First-principles data

| Compound | Space group | System | Theory | Result |
|---|---|---|---|---|
| Mo1 O6 Ta3 | No. 146 | - | HSE06 | density of states within about 0.2 eV of the Fermi level 0.350 states/eV per atom |
| MgY2SiO6 | R-3 | - | LDA | mean electron effective mass 1.27 m_e |
| Al3 As5 B2 | No. 44 | +1.5% biaxial strain in the (100) plane | HSE06 | longest distance from As to its first shell of neighbours 2.478 Å; strain normal to the (100) plane -0.651 % |
| ordered In0.2Al0.8P0.8As0.2 | No. 160 | - | PET-MAD-S 1.6+D3(BJ) (machine-learned potential) | lowest optical phonon at the zone centre (negative if imaginary) 49.55 cm⁻¹; mean lattice thermal conductivity at 300 K 36.52 W/(m K); lattice thermal conductivity across the c axis at 300 K 46.76 W/(m K); lattice thermal conductivity along the c axis at 300 K 16.04 W/(m K); mean lattice thermal conductivity at 300 K with a single isotope of each element 36.57 W/(m K) |
| ordered Sr0.5Ca0.5La2CSn | No. 139 | - | HISS | volume 28.2 Å³/atom |
| ordered La2S2Te0.5Se0.5 | No. 12 | - | GGA-PBEsol | mean electronic relative permittivity 6.113; long-wavelength refractive index (mean over directions) 2.473 |
| Rh3 Ru1 | No. 187 | - | GGA-PBEsol | formation energy 0.02 eV/atom |
| W6RuCo | Pm-3 | - | r²SCAN | formation energy 0.18 eV/atom |